Computed values

hydroxylated α-Al2O3(0001) surface (15.3 bridging OH nm⁻²), reaction O-H* + O-HfCl3* → (O)2HfCl2* + HCl (later ligand exchange; following O-H* + HfCl4 → O-HfCl3* + HCl; the grafted Hf is bonded to one O and two OH of the surface), 1.37 nm² surface cell
functional: rev-vdW-DF2//r²SCAN+rVV10
remark: r2SCAN+rVV10 missed its lab check on barriers; a lower path may exist
activation energy barrier (Ea): 1.68 eV
ΔE‡_rev (referenced to an intermediate): 0.79 eV
energetic span of the reaction path, desorption included (largest rise from any state to a later one): 2.01 eV

amorphous Si3N4 with 4.3×10¹⁴ cm⁻² NH2 and 4.3×10¹⁴ cm⁻² NH, reaction N-H* + HfCpCl3 → N-Hf(C5H5)Cl2* + HCl (HfCpCl3 = trichloro(cyclopentadienyl)hafnium), 1.16 nm² supercell
functional: r²SCAN+rVV10
remark: this method missed its lab check on barriers; its edge-sharing tetrahedra may be unusually reactive; one patch of a glass that a learned potential made; the slab has a lower form
ETS − EIS, with the adsorbed state as initial state (IS): 0.83 eV
apparent barrier (transition state vs. separated reactants): -0.65 eV
maximum barrier from a local minimum on the reaction path: 0.97 eV

otherwise clean Si(001)-(2×1) with one Ga substituent in the nearest equivalent top site unbonded to the site, reaction H* + H* → H2(g) (recombinative desorption) at the two atoms of one dimer (Si-H and Si-H), 2.36 nm² surface cell
functional: RPBE//r²SCAN+rVV10
remark: r2SCAN+rVV10 missed its lab check on barriers
activation energy barrier (Ea): 2.41 eV
Ea,rev (from adsorbed products): 0.70 eV

stepped Si(001)-(2×1) with rebonded SB steps, H-terminated except at the reaction site, reaction SiHCl3(g) → SiCl3* + H* (dissociative adsorption) at the two atoms of the upper terrace's last dimer (bare Si and bare Si), 4.73 nm² surface cell
functional: HSE06-D3(BJ)//r²SCAN+rVV10
remark: r2SCAN+rVV10 missed its lab check on barriers
surface reaction barrier from the adsorbed reactant, E_act: 0.38 eV
apparent activation energy (TS relative to the separated reactants): -0.12 eV
energy barrier of the reverse step: 2.48 eV
energetic span of the reaction path (largest rise from any state to a later one): 0.38 eV